Simulation summary

1. Nb₄Pt(110) surface (space group C2/m), 13.0 Å thick: DFT (r2SCAN) surface energy γ 2.40 J m-2